Simulation summary

PBE0@PBE predicts that a 2D sheet of BiSbTe3 [P2/m, #10] (1 layer) has an electron affinity of 3.8 eV.
LDA gives the MgZn4S5 (11-20) surface [R3m, #160] (5.8 Å film) an electron affinity of 3.3 eV.
PBE gives the Cd2HgTe3 (1 0 0) surface [I-4m2, #119] (9.4 Å film) an electron affinity of 4.2 eV.
PBE+D3(BJ) predicts that a 2D sheet of W2S3Se [Pm, #6] (1 layer) (remark: doubtful) has an electron affinity of 3.9 eV.
PBE gives the (100) surface of Mg3Zn2O5 [C2/m] (4.4 Å film) an electron affinity of 4.0 eV.
PBE+D3(BJ) gives a 2D sheet of rhombohedral bismuth triselenide [R-3m, #166] (2 layers) an electron affinity of 5.1 eV.
LDA gives the SC16 gallium monoarsenide (1 1 0) surface [Pa-3, #205] (9.7 Å film) an electron affinity of 4.5 eV. In the lab, GaAs (F-43m) shows an electron affinity of 4.07 eV (single crystal, (110) face, photoelectric threshold minus gap).
LAK gives the Na4SSe (1 0 1) surface [P4/mmm, #123] (7.7 Å film) an electron affinity of 1.5 eV.